Au2In2Bi (Cmc21); r2SCAN meta-GGA; plasma frequency ωp: 4.91 eV; rms Fermi velocity ⟨v_F²⟩^(1/2): 8.10 ×10⁵ m/s; ρλ: 17.6 ×10⁻¹⁶ Ω m²; smallest principal plasma frequency: 4.25 eV; maximum Drude plasma frequency: 5.87 eV; electrical resistivity times electron mean free path (ρ·λ) for transport along the best axis: 13.6 ×10⁻¹⁶ Ω m²
Hf₃RhCu₂Al₃ (P6̄2m, no. 189); r2SCAN meta-GGA; plasma frequency ωp: 3.33 eV; rms Fermi velocity ⟨v_F²⟩^(1/2): 3.49 ×10⁵ m/s; ρλ: 16.8 ×10⁻¹⁶ Ω m²; smallest principal plasma frequency: 2.76 eV; maximum Drude plasma frequency: 4.24 eV; electrical resistivity times electron mean free path (ρ·λ) for transport along the best axis: 11.2 ×10⁻¹⁶ Ω m²
Rh₂Pt₈Zn (C2/m, no. 12); r2SCAN meta-GGA; plasma frequency ωp: 3.78 eV; rms Fermi velocity ⟨v_F²⟩^(1/2): 2.54 ×10⁵ m/s; ρλ: 10.0 ×10⁻¹⁶ Ω m²; smallest principal plasma frequency: 3.35 eV; maximum Drude plasma frequency: 4.23 eV; electrical resistivity times electron mean free path (ρ·λ) for transport along the best axis: 7.91 ×10⁻¹⁶ Ω m²
Cu₃Ag (P2₁/m, no. 11); r2SCAN meta-GGA; plasma frequency ωp: 8.02 eV; rms Fermi velocity ⟨v_F²⟩^(1/2): 10.5 ×10⁵ m/s; ρλ: 8.25 ×10⁻¹⁶ Ω m²; smallest principal plasma frequency: 7.94 eV; maximum Drude plasma frequency: 8.10 eV; electrical resistivity times electron mean free path (ρ·λ) for transport along the best axis: 7.92 ×10⁻¹⁶ Ω m²
YRh3 (R-3m); r2SCAN meta-GGA; plasma frequency ωp: 3.91 eV; rms Fermi velocity ⟨v_F²⟩^(1/2): 3.32 ×10⁵ m/s; ρλ: 11.6 ×10⁻¹⁶ Ω m²; smallest principal plasma frequency: 3.33 eV; maximum Drude plasma frequency: 4.16 eV; electrical resistivity times electron mean free path (ρ·λ) for transport along the best axis: 10.8 ×10⁻¹⁶ Ω m²
BaMg₃In₉ (C2/m, no. 12); r2SCAN meta-GGA; plasma frequency ωp: 5.62 eV; rms Fermi velocity ⟨v_F²⟩^(1/2): 8.95 ×10⁵ m/s; ρλ: 14.7 ×10⁻¹⁶ Ω m²; smallest principal plasma frequency: 5.21 eV; maximum Drude plasma frequency: 6.04 eV; electrical resistivity times electron mean free path (ρ·λ) for transport along the best axis: 13.4 ×10⁻¹⁶ Ω m²
Hf₂NbB₂ (P4/mbm, no. 127); r2SCAN meta-GGA; plasma frequency ωp: 4.71 eV; rms Fermi velocity ⟨v_F²⟩^(1/2): 4.07 ×10⁵ m/s; ρλ: 9.69 ×10⁻¹⁶ Ω m²; smallest principal plasma frequency: 4.21 eV; maximum Drude plasma frequency: 5.56 eV; electrical resistivity times electron mean free path (ρ·λ) for transport along the best axis: 7.12 ×10⁻¹⁶ Ω m²
C14 PrMn₂; r2SCAN meta-GGA; plasma frequency ωp: 1.80 eV; rms Fermi velocity ⟨v_F²⟩^(1/2): 2.11 ×10⁵ m/s; ρλ: 34.1 ×10⁻¹⁶ Ω m²; smallest principal plasma frequency: 1.59 eV; maximum Drude plasma frequency: 1.89 eV; electrical resistivity times electron mean free path (ρ·λ) for transport along the best axis: 31.1 ×10⁻¹⁶ Ω m²
Pd4Cu (I4/mmm); r2SCAN meta-GGA; plasma frequency ωp: 5.94 eV; rms Fermi velocity ⟨v_F²⟩^(1/2): 3.88 ×10⁵ m/s; ρλ: 7.42 ×10⁻¹⁶ Ω m²; smallest principal plasma frequency: 5.54 eV; maximum Drude plasma frequency: 6.14 eV; electrical resistivity times electron mean free path (ρ·λ) for transport along the best axis: 6.59 ×10⁻¹⁶ Ω m²
La₃PtIn₁₁ (P4/mmm, no. 123); r2SCAN meta-GGA; plasma frequency ωp: 4.32 eV; rms Fermi velocity ⟨v_F²⟩^(1/2): 6.57 ×10⁵ m/s; ρλ: 18.8 ×10⁻¹⁶ Ω m²; smallest principal plasma frequency: 2.87 eV; maximum Drude plasma frequency: 4.89 eV; electrical resistivity times electron mean free path (ρ·λ) for transport along the best axis: 15.1 ×10⁻¹⁶ Ω m²
Rh₄AgZnGa₂ (P4/mmm, no. 123); r2SCAN meta-GGA; plasma frequency ωp: 5.68 eV; rms Fermi velocity ⟨v_F²⟩^(1/2): 5.95 ×10⁵ m/s; ρλ: 9.89 ×10⁻¹⁶ Ω m²; smallest principal plasma frequency: 5.58 eV; maximum Drude plasma frequency: 5.73 eV; electrical resistivity times electron mean free path (ρ·λ) for transport along the best axis: 9.63 ×10⁻¹⁶ Ω m²
Sc₂Au₇Zn₁₂ (P3̄, no. 147); r2SCAN meta-GGA; plasma frequency ωp: 4.32 eV; rms Fermi velocity ⟨v_F²⟩^(1/2): 5.87 ×10⁵ m/s; ρλ: 16.7 ×10⁻¹⁶ Ω m²; smallest principal plasma frequency: 4.00 eV; maximum Drude plasma frequency: 4.91 eV; electrical resistivity times electron mean free path (ρ·λ) for transport along the best axis: 13.5 ×10⁻¹⁶ Ω m²
Pt₃Zn₂Ga (Cmmm, no. 65); r2SCAN meta-GGA; plasma frequency ωp: 7.18 eV; rms Fermi velocity ⟨v_F²⟩^(1/2): 12.2 ×10⁵ m/s; ρλ: 12.1 ×10⁻¹⁶ Ω m²; smallest principal plasma frequency: 6.08 eV; maximum Drude plasma frequency: 8.94 eV; electrical resistivity times electron mean free path (ρ·λ) for transport along the best axis: 7.83 ×10⁻¹⁶ Ω m²
Sc3Hf5As8 (R-3m); r2SCAN meta-GGA; plasma frequency ωp: 4.74 eV; rms Fermi velocity ⟨v_F²⟩^(1/2): 6.58 ×10⁵ m/s; ρλ: 15.3 ×10⁻¹⁶ Ω m²; smallest principal plasma frequency: 4.57 eV; maximum Drude plasma frequency: 4.82 eV; electrical resistivity times electron mean free path (ρ·λ) for transport along the best axis: 14.9 ×10⁻¹⁶ Ω m²
BaAg₁₀In₂ (Fmmm, no. 69); r2SCAN meta-GGA; plasma frequency ωp: 4.69 eV; rms Fermi velocity ⟨v_F²⟩^(1/2): 7.75 ×10⁵ m/s; ρλ: 18.4 ×10⁻¹⁶ Ω m²; smallest principal plasma frequency: 4.13 eV; maximum Drude plasma frequency: 5.08 eV; electrical resistivity times electron mean free path (ρ·λ) for transport along the best axis: 16.3 ×10⁻¹⁶ Ω m²
Mn₄FeNi₁₅ (P4/mmm, no. 123); r2SCAN meta-GGA; plasma frequency ωp: 5.47 eV; rms Fermi velocity ⟨v_F²⟩^(1/2): 5.48 ×10⁵ m/s; ρλ: 10.8 ×10⁻¹⁶ Ω m²; smallest principal plasma frequency: 5.38 eV; maximum Drude plasma frequency: 5.51 eV; electrical resistivity times electron mean free path (ρ·λ) for transport along the best axis: 10.2 ×10⁻¹⁶ Ω m²
CaSc₃Se₄ (P4/mmm, no. 123); r2SCAN meta-GGA; plasma frequency ωp: 4.26 eV; rms Fermi velocity ⟨v_F²⟩^(1/2): 5.28 ×10⁵ m/s; ρλ: 15.3 ×10⁻¹⁶ Ω m²; smallest principal plasma frequency: 2.41 eV; maximum Drude plasma frequency: 4.93 eV; electrical resistivity times electron mean free path (ρ·λ) for transport along the best axis: 11.9 ×10⁻¹⁶ Ω m²
La11Pt4Ga9 (Cmmm); r2SCAN meta-GGA; plasma frequency ωp: 2.57 eV; rms Fermi velocity ⟨v_F²⟩^(1/2): 3.47 ×10⁵ m/s; ρλ: 27.9 ×10⁻¹⁶ Ω m²; smallest principal plasma frequency: 1.42 eV; maximum Drude plasma frequency: 3.80 eV; electrical resistivity times electron mean free path (ρ·λ) for transport along the best axis: 13.7 ×10⁻¹⁶ Ω m²
BaPtAuSn₂ (P4/nmm, no. 129); r2SCAN meta-GGA; plasma frequency ωp: 4.67 eV; rms Fermi velocity ⟨v_F²⟩^(1/2): 6.77 ×10⁵ m/s; ρλ: 16.1 ×10⁻¹⁶ Ω m²; smallest principal plasma frequency: 3.56 eV; maximum Drude plasma frequency: 5.13 eV; electrical resistivity times electron mean free path (ρ·λ) for transport along the best axis: 13.2 ×10⁻¹⁶ Ω m²
TiAl₁₄ (P4₂/mnm, no. 136); r2SCAN meta-GGA; plasma frequency ωp: 5.01 eV; rms Fermi velocity ⟨v_F²⟩^(1/2): 6.29 ×10⁵ m/s; ρλ: 13.7 ×10⁻¹⁶ Ω m²; smallest principal plasma frequency: 4.17 eV; maximum Drude plasma frequency: 6.35 eV; electrical resistivity times electron mean free path (ρ·λ) for transport along the best axis: 9.09 ×10⁻¹⁶ Ω m²
Ta₃SiS₆ (P6₃/mcm, no. 193); r2SCAN meta-GGA; plasma frequency ωp: 2.63 eV; rms Fermi velocity ⟨v_F²⟩^(1/2): 4.45 ×10⁵ m/s; ρλ: 32.4 ×10⁻¹⁶ Ω m²; smallest principal plasma frequency: 1.12 eV; maximum Drude plasma frequency: 3.12 eV; electrical resistivity times electron mean free path (ρ·λ) for transport along the best axis: 23.3 ×10⁻¹⁶ Ω m²
PaS3 (P21/m); r²SCAN+rVV10; plasma frequency ωp: 0.77 eV; rms Fermi velocity ⟨v_F²⟩^(1/2): 1.61 ×10⁵ m/s; ρλ: 136 ×10⁻¹⁶ Ω m²; smallest principal plasma frequency: 0.07 eV; maximum Drude plasma frequency: 1.32 eV; electrical resistivity times electron mean free path (ρ·λ) for transport along the best axis: 47.0 ×10⁻¹⁶ Ω m²
Ag₃IrBr₇ (Cm, no. 8); r²SCAN+rVV10; plasma frequency ωp: 0.40 eV; rms Fermi velocity ⟨v_F²⟩^(1/2): 0.88 ×10⁵ m/s; ρλ: 292 ×10⁻¹⁶ Ω m²; smallest principal plasma frequency: 0.26 eV; maximum Drude plasma frequency: 0.48 eV; electrical resistivity times electron mean free path (ρ·λ) for transport along the best axis: 231 ×10⁻¹⁶ Ω m²
Ag₇O₈(NO₃) (Fmm2, no. 42); r2SCAN meta-GGA; plasma frequency ωp: 2.24 eV; rms Fermi velocity ⟨v_F²⟩^(1/2): 2.42 ×10⁵ m/s; ρλ: 25.7 ×10⁻¹⁶ Ω m²; smallest principal plasma frequency: 2.03 eV; maximum Drude plasma frequency: 2.34 eV; electrical resistivity times electron mean free path (ρ·λ) for transport along the best axis: 23.7 ×10⁻¹⁶ Ω m²
ScZrFeNi (F4̄3m, no. 216); r2SCAN meta-GGA; plasma frequency ωp: 4.17 eV; rms Fermi velocity ⟨v_F²⟩^(1/2): 4.72 ×10⁵ m/s; ρλ: 14.1 ×10⁻¹⁶ Ω m²; current spin polarisation P: 74 %
La₃CoRh (P2₁/m, no. 11); r2SCAN meta-GGA; plasma frequency ωp: 2.18 eV; rms Fermi velocity ⟨v_F²⟩^(1/2): 2.57 ×10⁵ m/s; ρλ: 28.8 ×10⁻¹⁶ Ω m²; smallest principal plasma frequency: 1.93 eV; maximum Drude plasma frequency: 2.54 eV; electrical resistivity times electron mean free path (ρ·λ) for transport along the best axis: 23.1 ×10⁻¹⁶ Ω m²
Sr₂Pd₃AgIn₄ (P4̄m2, no. 115); r2SCAN meta-GGA; plasma frequency ωp: 4.81 eV; rms Fermi velocity ⟨v_F²⟩^(1/2): 6.80 ×10⁵ m/s; ρλ: 15.3 ×10⁻¹⁶ Ω m²; smallest principal plasma frequency: 3.95 eV; maximum Drude plasma frequency: 5.19 eV; electrical resistivity times electron mean free path (ρ·λ) for transport along the best axis: 12.9 ×10⁻¹⁶ Ω m²
Ba5Sr2In5 (R-3m); r2SCAN meta-GGA; plasma frequency ωp: 1.64 eV; rms Fermi velocity ⟨v_F²⟩^(1/2): 2.45 ×10⁵ m/s; ρλ: 49.1 ×10⁻¹⁶ Ω m²; smallest principal plasma frequency: 1.57 eV; maximum Drude plasma frequency: 1.67 eV; electrical resistivity times electron mean free path (ρ·λ) for transport along the best axis: 47.6 ×10⁻¹⁶ Ω m²
ZrNb (Pmmn, no. 59); r2SCAN meta-GGA; plasma frequency ωp: 4.51 eV; rms Fermi velocity ⟨v_F²⟩^(1/2): 3.47 ×10⁵ m/s; ρλ: 9.23 ×10⁻¹⁶ Ω m²; smallest principal plasma frequency: 3.59 eV; maximum Drude plasma frequency: 5.40 eV; electrical resistivity times electron mean free path (ρ·λ) for transport along the best axis: 6.39 ×10⁻¹⁶ Ω m²
Y₅In₂Ga₂ (Cmce, no. 64); r2SCAN meta-GGA; plasma frequency ωp: 1.93 eV; rms Fermi velocity ⟨v_F²⟩^(1/2): 2.25 ×10⁵ m/s; ρλ: 33.9 ×10⁻¹⁶ Ω m²; smallest principal plasma frequency: 1.64 eV; maximum Drude plasma frequency: 2.19 eV; electrical resistivity times electron mean free path (ρ·λ) for transport along the best axis: 25.7 ×10⁻¹⁶ Ω m²
W₂Mn₃Co (R3̄m, no. 166); r2SCAN meta-GGA; plasma frequency ωp: 3.29 eV; rms Fermi velocity ⟨v_F²⟩^(1/2): 2.55 ×10⁵ m/s; ρλ: 12.8 ×10⁻¹⁶ Ω m²; smallest principal plasma frequency: 3.12 eV; maximum Drude plasma frequency: 3.61 eV; electrical resistivity times electron mean free path (ρ·λ) for transport along the best axis: 11.0 ×10⁻¹⁶ Ω m²
Ti₂Ir₃Ga₂ (R3̄m, no. 166); r2SCAN meta-GGA; plasma frequency ωp: 3.57 eV; rms Fermi velocity ⟨v_F²⟩^(1/2): 5.46 ×10⁵ m/s; ρλ: 22.0 ×10⁻¹⁶ Ω m²; smallest principal plasma frequency: 3.26 eV; maximum Drude plasma frequency: 4.10 eV; electrical resistivity times electron mean free path (ρ·λ) for transport along the best axis: 17.2 ×10⁻¹⁶ Ω m²